Crystal, Case, Functional, Remark, Result
solid Fe(tBu-amd)2, "molecular crystal, space group Aea2, 2 formula units per primitive cell", r2SCAN-D4//rev-vdW-DF2, "the same calculation in rev-vdW-DF2 missed its lab check on differences between like compounds; melting and decomposition are ignored; this method overstates metal-organics' vapor pressures, on average over tenfold; a very soft mode may overstate the entropy and pressure", log10 of the vapor pressure in Pa (25 °C) -0.1
solid Cr(C8H12BN)(CO)3 (C8H12BN has SMILES C1=CB2CCCCN2C=C1), "molecular solid crystallizing in P21/c, primitive cell containing 4 formula units", r2SCAN-D4//rev-vdW-DF2, "the same calculation in rev-vdW-DF2 missed its lab check on differences between like compounds; melting and decomposition are ignored; this method overstates metal-organics' vapor pressures, on average over tenfold", log10 of the vapor pressure in Pa (25 °C) -2.4; log10 of the vapor pressure in Pa (100 °C) 1.4; log10 of the vapor pressure in Pa (150 °C) 3.1; log10 of the vapor pressure in Pa (200 °C) 4.5; sublimation temperature at a vapor pressure of 1 Torr 393 K
solid In(C4H10NO)(Me)2 (C4H10NO has SMILES CNCCC[O-]), "hypothetical molecular crystal, packing as in the Ga analogue, space group P21, 2 formula units per primitive cell", rev-vdW-DF2, "this method missed its lab check on differences between like compounds; melting and decomposition are ignored; this method overstates metal-organics' vapor pressures, on average over tenfold; the real compound may be bridged, and far less volatile; this functional's sublimation energies depend on the pseudopotentials", log10 of the vapor pressure in Pa (100 °C) 0.3
solid Nd(C12H22NO2)3 (C12H22NO2 has SMILES CCC(C=C([O-])C(C)(C)C)=NCCOC), "molecular solid crystallizing in P-1, primitive cell containing 2 formula units", PBE0-D4//rev-vdW-DF2, "the same calculation in rev-vdW-DF2 missed its lab check on differences between like compounds; melting and decomposition are ignored; this method overstates metal-organics' vapor pressures, on average over tenfold", log10 of the vapor pressure in Pa (25 °C) -6.0; log10 of the vapor pressure in Pa (225 °C) 4.3; log10 of the vapor pressure in Pa (275 °C) 5.6; log10 of the vapor pressure in Pa (325 °C) 6.8; sublimation temperature at a vapor pressure of 1 Torr 436 K
solid Fe2(C4H8Se2)(CO)6 (C4H8Se2 has SMILES CC(C[Se-])C[Se-]), "molecular solid, orthorhombic Pnma, 4 formula units per unit cell", r2SCAN-D4//rev-vdW-DF2, "the same calculation in rev-vdW-DF2 missed its lab check on differences between like compounds; melting and decomposition are ignored; this method overstates metal-organics' vapor pressures, on average over tenfold", log10 of the vapor pressure in Pa (25 °C) -0.3; log10 of the vapor pressure in Pa (50 °C) 1.1; log10 of the vapor pressure in Pa (100 °C) 3.1; log10 of the vapor pressure in Pa (150 °C) 4.7; sublimation temperature at a vapor pressure of 1 Torr 347 K
solid C4H14B2Cl6N2Si2 (SMILES C[Si](C)(Cl)[NH+]1[B-](Cl)(Cl)[NH+]([Si](C)(C)Cl)[B-]1(Cl)Cl), "crystalline molecular solid, Pbca phase, Z = 4 per primitive cell", PBE0-D4//rev-vdW-DF2, the same calculation in rev-vdW-DF2 missed its lab check on differences between like compounds; melting and decomposition are ignored, log10 of the vapor pressure in Pa (25 °C) -1.8; log10 of the vapor pressure in Pa (100 °C) 1.9; log10 of the vapor pressure in Pa (150 °C) 3.7; log10 of the vapor pressure in Pa (200 °C) 5.0; sublimation temperature at a vapor pressure of 1 Torr 379 K
solid Zn(C14H28N3OS)2 (C14H28N3OS has SMILES CC(C)N(C(=O)N=C([S-])N(C(C)C)C(C)C)C(C)C), "molecular crystal, space group P21, 2 formula units per primitive cell", r2SCAN+rVV10//rev-vdW-DF2, the same calculation in rev-vdW-DF2 missed its lab check on differences between like compounds; melting and decomposition are ignored; a very soft mode may overstate the entropy and pressure, log10 of the vapor pressure in Pa (200 °C) -0.2
solid Cu2(C6H6F9O3P)4(O2CCF3)2 (C6H6F9O3P has SMILES FC(F)(F)COP(OCC(F)(F)F)OCC(F)(F)F), "molecular crystal, space group P21/c, 2 formula units per primitive cell, an ordered model of a disordered crystal", r2SCAN-D4//rev-vdW-DF2, "the same calculation in rev-vdW-DF2 missed its lab check on differences between like compounds; melting and decomposition are ignored; this method overstates metal-organics' vapor pressures, on average over tenfold; a very soft mode may overstate the entropy and pressure", log10 of the vapor pressure in Pa (25 °C) -8.5; log10 of the vapor pressure in Pa (150 °C) 0.4; log10 of the vapor pressure in Pa (200 °C) 2.7; log10 of the vapor pressure in Pa (250 °C) 4.6; sublimation temperature at a vapor pressure of 1 Torr 460 K
solid Zn(hfa)2, "type: molecular crystal, space group: C2/c, Z (primitive): 4, model: ordered (actual crystal disordered)", rev-vdW-DF2, "this method missed its lab check on differences between like compounds; melting and decomposition are ignored; this method overstates metal-organics' vapor pressures, on average over tenfold; this functional's sublimation energies depend on the pseudopotentials", log10 of the vapor pressure in Pa (25 °C) -0.2; log10 of the vapor pressure in Pa (75 °C) 2.4
solid C3H9BF3P (SMILES C[P+](C)(C)[B-](F)(F)F), "molecular solid crystallizing in P21/m, primitive cell containing 2 formula units", rev-vdW-DF2, this method missed its lab check on differences between like compounds; melting and decomposition are ignored; this functional's sublimation energies depend on the pseudopotentials, log10 of the vapor pressure in Pa (25 °C) -0.8; log10 of the vapor pressure in Pa (50 °C) 0.5; log10 of the vapor pressure in Pa (100 °C) 2.5; log10 of the vapor pressure in Pa (150 °C) 4.0; sublimation temperature at a vapor pressure of 1 Torr 364 K